Calculated properties

[r²SCAN+rVV10] CaNpCl6 (R-3): sizes of spin moments (with spin-orbit coupling, Np) = 2.72 μB, net spin moment (with spin-orbit coupling) = 2.87 μB per formula unit
[r²SCAN+rVV10] Na2CeHfSe4 (P2/m): sizes of spin moments (with spin-orbit coupling, Ce) = 1.04 μB
[r²SCAN+U+rVV10] TlBaCrCl6 (P-31c): sizes of spin moments (with spin-orbit coupling, Cr) = 2.75 μB, net spin moment (with spin-orbit coupling) = 3.00 μB per formula unit
[r²SCAN+rVV10] Rb3Ac2PuTe6 (C2/m): sizes of spin moments (with spin-orbit coupling, Pu) = 4.82 μB, net spin moment (with spin-orbit coupling) = 4.87 μB per formula unit
[DFT-r2SCAN] Fe3CoPt12 (P4/mmm): sizes of spin moments (with spin-orbit coupling, Fe) = 3.58 μB, sizes of spin moments (with spin-orbit coupling, Co) = 2.34 μB
[DFT-r2SCAN] K2PaMoO6 (I4/mmm): sizes of spin moments (with spin-orbit coupling, Mo) = 0.44 μB
[DFT-r2SCAN] RbPt2F11 (Ibam): sizes of spin moments (with spin-orbit coupling, Pt) = 0.29 μB
[DFT-r2SCAN] Cs2AuF4 (P4/mmm): sizes of spin moments (with spin-orbit coupling, Au) = 0.54 μB